{"compound": "NbMn₂NiP₂", "space_group": "Pmc2₁", "method": "r2SCAN", "density [g cm⁻³]": 7.02, "energy relative to the most stable decomposition products [meV per atom]": 30, "atomization energy per atom [eV per atom]": 4.77, "total DOS at the Fermi energy [per eV per atom]": 0.57}
{"compound": "α-Li₃AlH₆", "method": "r2SCAN", "density [g cm⁻³]": 1.03, "atomization energy per atom [eV per atom]": 2.57, "measured": "density = 1.02 g/cm³"}
{"compound": "Bi2NiO6", "space_group": "P-31m", "method": "r²SCAN+U", "density [g cm⁻³]": 8.41, "energy relative to the most stable decomposition products [meV per atom]": 144}
{"compound": "HoCuAl", "space_group": "P6̄2m", "method": "r2SCAN", "density [g cm⁻³]": 7.61, "energy relative to the most stable decomposition products [meV per atom]": -56, "total DOS at the Fermi energy [per eV per atom]": 0.59}
{"compound": "Mn₅Fe₅Si₆", "space_group": "Amm2", "method": "r2SCAN", "density [g cm⁻³]": 6.24, "energy relative to the most stable decomposition products [meV per atom]": 10, "atomization energy per atom [eV per atom]": 4.56, "total DOS at the Fermi energy [per eV per atom]": 0.55}
{"compound": "Al₂(CN₂)₃", "space_group": "R3̄c", "method": "r2SCAN", "density [g cm⁻³]": 2.47, "energy relative to the most stable decomposition products [meV per atom]": 70, "atomization energy per atom [eV per atom]": 5.87}
{"compound": "ScIn₃Se₆", "space_group": "R3", "method": "r2SCAN", "density [g cm⁻³]": 5.62, "energy relative to the most stable decomposition products [meV per atom]": 58, "atomization energy per atom [eV per atom]": 3.59}
{"compound": "GdCoRuGe2", "space_group": "I-4m2", "method": "r2SCAN", "density [g cm⁻³]": 9.12, "energy relative to the most stable decomposition products [meV per atom]": 17, "atomization energy per atom [eV per atom]": 5.15, "total DOS at the Fermi energy [per eV per atom]": 0.39}
{"compound": "Bi₃IrO₇", "space_group": "Cmcm", "method": "r2SCAN", "density [g cm⁻³]": 10.03, "energy relative to the most stable decomposition products [meV per atom]": 32, "atomization energy per atom [eV per atom]": 4.22, "total DOS at the Fermi energy [per eV per atom]": 0.26}
{"compound": "Sr₆ZrO₈", "space_group": "Fm3̄m", "method": "r²SCAN+rVV10", "density [g cm⁻³]": 4.79, "energy relative to the most stable decomposition products [meV per atom]": 30, "atomization energy per atom [eV per atom]": 5.91}
{"compound": "La₃PN₅", "space_group": "P3m1", "method": "r²SCAN+rVV10", "density [g cm⁻³]": 6.22, "energy relative to the most stable decomposition products [meV per atom]": 211, "atomization energy per atom [eV per atom]": 5.73}
{"compound": "Ti3Zn2", "space_group": "I4/mmm", "method": "r2SCAN", "density [g cm⁻³]": 5.77, "energy relative to the most stable decomposition products [meV per atom]": 2, "atomization energy per atom [eV per atom]": 3.60, "total DOS at the Fermi energy [per eV per atom]": 0.76}
{"compound": "Ba₂CuO₂Br", "space_group": "R3̄m", "method": "r²SCAN+rVV10", "density [g cm⁻³]": 4.85, "energy relative to the most stable decomposition products [meV per atom]": -6, "atomization energy per atom [eV per atom]": 4.90}
{"compound": "SiTe", "space_group": "R3m", "method": "r²SCAN+rVV10", "density [g cm⁻³]": 5.22, "energy relative to the most stable decomposition products [meV per atom]": 316, "atomization energy per atom [eV per atom]": 3.43}
{"compound": "SrP₃", "space_group": "C2/m", "method": "r²SCAN+rVV10", "density [g cm⁻³]": 3.40, "energy relative to the most stable decomposition products [meV per atom]": -43, "atomization energy per atom [eV per atom]": 3.95}
{"compound": "Li4Ca(BO3)2", "space_group": "Pnnm", "method": "r2SCAN", "density [g cm⁻³]": 2.40, "energy relative to the most stable decomposition products [meV per atom]": -5, "atomization energy per atom [eV per atom]": 5.54}